Simulation summary

Crystal; Space group; System; Theory; Remark; Surface energy γ [J/m^2]
orthorhombic Mg2Ag3Ga(121) slab; No. 65; -; r2SCAN meta-GGA; -; 0.82
rhombohedral ordered ScHf0.75Zr0.25Fe4(10-14) slab; No. 160; -; r2SCAN meta-GGA; -; 2.36
tetragonal BaIrAs3(103) slab; No. 107; -; r2SCAN meta-GGA; -; 0.61
alpha-PbO2-type stannic oxide(010) slab; No. 60; -; r2SCAN meta-GGA; -; 1.64
Zr5Ge4; P41212; (001) surface; r2SCAN meta-GGA; -; 1.82
hexagonal V5Ge3(10-12) slab; No. 193; -; r2SCAN meta-GGA; -; 1.71
orthorhombic CuAl(021) slab; No. 62; -; r2SCAN meta-GGA; -; 1.14
rhombohedral Eu2Pd3Ag14(01-12) slab; No. 166; -; r2SCAN meta-GGA; -; 0.99
Y2C3; I-43d; (211) surface; r2SCAN meta-GGA; -; 1.21
Na8GaAl4HSi6BO26F; P1; (110) surface; r2SCAN meta-GGA; -; 1.01
rhombohedral Sr3Sc4O9(10-17) slab; No. 146; -; r2SCAN meta-GGA; -; 1.21
HoPt; Cmcm; (110) surface; r2SCAN meta-GGA; -; 1.44
Zr3GeO8; Fmm2; (110) surface; r2SCAN meta-GGA; -; 1.58
rhombohedral Mg13AlTe7Se7(11-20) slab; No. 146; -; r2SCAN meta-GGA; -; 0.47
alpha-gallium(III) oxide(01-15) slab; No. 167; -; r2SCAN meta-GGA; -; 1.56
Cs4ZnSe3; P21/m; (001) surface; r2SCAN meta-GGA; -; 0.12
monoclinic Zr3WReOsSi3(111) slab; No. 6; -; r2SCAN meta-GGA; -; 2.52
ilmenite-type magnesium metatitanate(01-12) slab; -; -; r2SCAN meta-GGA; -; 1.34
Sr5Cu6O8; Im-3m; (100) surface; r2SCAN meta-GGA; may be polar; 0.76
LaPaNi2Si2; P-3m1; (10-13) surface, no spin; r2SCAN meta-GGA; -; 1.44
tetragonal V2Ga5(100) slab; No. 127; -; r²SCAN+rVV10; -; 1.71
monoclinic LiSrCu(100) slab; No. 12; -; r2SCAN meta-GGA; -; 0.36
scheelite-type lead(II) molybdate(101) slab; -; -; r²SCAN+U; -; 0.32
orthorhombic GaSiAs(100) slab; No. 36; -; r²SCAN+rVV10; -; 0.73
Bi3SbO8; P-1; (110) surface; r2SCAN meta-GGA; may be polar; 1.09
hexagonal Sr2Th3CSb3(10-12) slab; No. 193; -; r2SCAN meta-GGA; -; 0.70
monoclinic Sc4V6C9(10-2) slab; No. 10; -; r2SCAN meta-GGA; -; 1.35
monoclinic NiTe3(201) slab; No. 12; no spin; r²SCAN+rVV10; -; 0.27
cubic cuprous phosphide(110) slab; No. 220; -; r2SCAN meta-GGA; perhaps lowered by a distortion; 0.96
orthorhombic CoWTe4(012) slab; No. 31; -; r2SCAN meta-GGA; -; 0.12
orthorhombic Pt3InGe5(051) slab; No. 44; -; r2SCAN meta-GGA; -; 0.77
hexagonal BaHfTe2(20-23) slab; No. 194; -; r²SCAN+rVV10; perhaps lowered by a distortion; 0.48